First-principles data

compound  case  functional  remark  ⁵⁹Co nuclear quadrupole coupling constant [MHz]
alpha-Ge  substitutional Co impurity, at the measured lattice, charge -1, spin 1, about C3v symmetry, nucleus: Co with 4 Ge at 2.36 to 2.39 Å, part of the defect and with the most spin  DD-PBE0 on HSE06 geometries  not checked against measurements; a mean over unlike nuclei or directions; sensitive to the k-mesh; rough, as it's sensitive to the k-mesh  31.7